According to r2SCAN, the fluorine-on-oxygen substitutional defect in InGaZnO<sub>4</sub> (amorphous, 3 K/ps cooling) (first coordination shell of the O site before defect formation: Zn 1.96 Å, Ga 2.02 Å, In 2.19 Å, In 2.26 Å) (remark: a learned potential made the glass; not checked against measurements; one site in one model) has a reaction energy of filling the O vacancy (negative if favourable) (from ½F2, charge 0 when empty and +1 when filled, Fermi level at the conduction band minimum) of -5.00 eV and a reaction energy of filling the O vacancy (negative if favourable) (from ½F2, charge +2 when empty and +1 when filled, Fermi level at the conduction band minimum) of -4.06 eV.